Calculated properties

Crystal & Symmetry & Case & Method & a-axis lattice constant [Å] & Length of lattice vector c [Å] & ρ$_{calc}$ [g/cc] & Average nearest-neighbour interatomic distance [Å] & Smallest first-neighbour distance of bismuth [Å] & Largest Bi–ligand distance in the first coordination shell [Å] \\
\hline
BiSbTe$_2$ & P3m1, No. 156 & under uniaxial strain of +1.2% in the [1$\bar{1}$00] direction & PBE+D3(BJ) & 4.329 & 24.64 & 7.356 & 3.052 & 2.994 & 3.272 \\